First-principles data

At the PBE+D3(BJ) level, PI3 (R-3, rhombohedral) (remark: doubtful) shows a c lattice constant of 20.17 angstrom, an average nearest-neighbor distance of 2.572 angstrom and a mean separation ⟨d⟩ between phosphorus and its 3 closest neighbors of 2.572 angstrom. At the WC level, the (11-20) surface of wurtzite AlP (P63mc) (9.7 Å film) shows a CBM depth below vacuum of 3.99 eV. According to LDA, a sheet of MnP2SnSe6 has a CBM depth below vacuum of 4.51 eV. At the PBE level, a substitutional F impurity at the O site in nitratine (NaNO3) (R-3c, rhombohedral) (x_F = 8.33%) shows a net magnetic moment of the simulation cell (spin only) of 1 μB and a highest spin magnetic moment among all atomic sites of 0.189 μB. At the r2SCAN+rVV10 level, ordered In0.25Ga0.5Al0.25Sb(11-20) (R3m, rhombohedral) (t_film = 8.8 Å) shows a CBM depth below vacuum of 3.93 eV. At the PBE+D3(BJ) level, a sheet of Hf3S5Te (Cm, monoclinic) (2L) shows an electron work function of 4.96 eV. At the PBE level, the (10-10) facet of lithium carbide LiC6 (P6/mmm, hexagonal) (t_film = 7.5 Å) (remark: doubtful: it includes the strain energy of another functional's geometry) shows an E_surf of 3.79 J/m^2. At the r2SCAN level, a substitutional B impurity at the C site in Ta2TiCN2 (Pm, monoclinic) (x_B = 25%) shows a unit-cell parameter a of 5.080 angstrom, a b-axis length of 2.895 angstrom, a c lattice constant of 5.299 angstrom, a mean dopant–neighbour distance over the 5 closest atoms of 2.248 angstrom and a change in cell volume per atom of 0.919 %. At the r2SCAN level, a neutral Ge antisite on the Si site (site 2 of 3) in ordered Si0.75Ge0.25O2 (P1, triclinic) (24-atom supercell, elemental reference states) (remark: doubtful) shows an energy of formation of 3.87 eV. At the PBEsol level, MoWCSi (P31m, trigonal) shows a density of states within about 0.4 eV of the Fermi energy of 0.432 states/eV per atom and an excess enthalpy over a mechanical mixture of P-6m2 Mo2CSi and P-6m2 W2CSi of -3.827 meV per atom. According to HSE06@PBE, a sheet of bismuth bromide BiBr3 (C2/m, monoclinic) (1 monolayer) has a CBM depth below vacuum of 3.95 eV. At the GLLB-SC level, Zr2TiS3Se3 (R3) shows a calculated smallest direct gap of 1.235 eV.